At the HSE06 ΔSCF level, a Ge atom (bonded to 2 Si at 2.40 Å and 2 Ge at 2.43 to 2.44 Å; 3.9 Å from the defect's centre; 4.9 Å into the Si0.5Ge0.5 from the interface) at a Si vacancy (charge 0; 2.1 Å into the Si0.5Ge0.5 from the interface) in a stack of pseudomorphic Si0.5Ge0.5 on Si(001) (remark: atoms' shifts narrowly missed their lab check; one small model of the interface) shows a Ge 2p binding energy minus its average over interior sites of the Si$_{0.5}$Ge$_{0.5}$ without the defect of -0.07 eV.
According to PBEsol ΔSCF on r2SCAN geometries, a pair made of a Ge dopant on an Y site and a Hf dopant on an Y site (GeY–HfY) in cubic yttrium sesquioxide [Ia$\bar{3}$, #206] (charge -2, on the Y site with 6 O at 2.28 Å and the Y site with 6 O at 2.25 to 2.33 Å, atom: Ge with 2 O at 2.00 to 2.04 Å, part of the defect) (remark: such values missed their lab check) has a Ge 2p BE shift referenced to the germanium-on-yttrium defect with charge +1 of -3.55 eV.
At the HSE06 ΔSCF on r2SCAN geometries level, Ge on Al's site next to Ge on Al's site in alpha-Al2O3 [R-3c] (charge 0, atom: Ge with 6 O at 1.90 to 1.91 Å, part of the defect) (remark: such values missed their lab check) shows a Ge 2p BE shift referenced to the germanium-on-aluminum defect with charge +1 of -0.72 eV.
At the PBEsol ΔSCF on r2SCAN geometries level, a pair made of a substitutional As atom and a substitutional In atom (AsGe–InGe) in Ge (germanium) (at the measured lattice, charge 0, atom: Ge with 3 Ge at 2.42 to 2.43 Å and 1 In at 2.55 Å, 2.6 Å from the defect) (remark: such values missed their lab check; one k-point can split like atoms by about 0.3 eV) shows a Ge 2p XPS chemical shift relative to the defect-free host of -0.33 eV.
According to HSE06 ΔSCF on r2SCAN geometries, a pair made of an O monovacancy and an O monovacancy (VO–VO) in α-quartz germanium(IV) oxide [P3$_1$21, #152] (charge 0, atom: Ge with 3 O at 1.77 Å and 1 Ge at 2.49 Å, 1.5 Å from the defect) (remark: such values missed their lab check) has a Ge 2p XPS chemical shift relative to the defect-free host of -0.29 eV.